First-principles data

InGaSe2 (Cm) was studied in PBE+D3(BJ), where its heat of formation equals -0.51 eV/atom.